| Formula | Symmetry | System | Functional | Remark | Result |
|---|---|---|---|---|---|
| Ge6S2Se7Sn4Te | #6 | - | optB86b-vdW | - | V/N 25 Å³/atom |
| Al2Co2Ni2TaTi | #8 | - | PBEsol | - | average distance from Al to its 12 nearest neighbors 2.637 Å; average distance from Ni to its 12 nearest neighbors 2.625 Å |
| antiperovskite rubidium auride oxide | #221 | Zn_Au, 1-in-7 replacement | r2SCAN | - | a-axis lattice constant 5.522 Å; average distance from the impurity site to the 12 nearest atoms 4.050 Å; relative change in volume per atom 0.726 % |
| L12 Rh3Ta | - | Cd_Rh, 1-in-24 replacement | PBEsol | - | a-axis lattice constant 3.860 Å; average distance from the impurity site to the 12 nearest atoms 2.777 Å; relative change in volume per atom 1.082 % |
| Al2In6N5P3 | #1 | Ge_Al (next to 1 N), 1-in-4 replacement | LDA | - | average DOS within approximately ±0.4 eV of the Fermi level 0.096 states/eV per atom |
| VMo2B2 | P4/mbm | - | PBEsol | without LO-TO splitting | highest optical phonon frequency at Γ 687 cm⁻¹ |
| Ti2SiMoC4 | P3m1 | B substituting for C (next to 1 Si and 3 Ti), 1 in 16 | SG4 | - | average DOS within approximately ±0.4 eV of the Fermi level 0.416 states/eV per atom |
| CsYZnTe3 | Cmcm | As substituting for Te (6-fold site), 1 in 18 | BEEF-vdW | doubtful: it includes the strain energy of another functional's geometry | substitution energy E_sub 1.7 eV |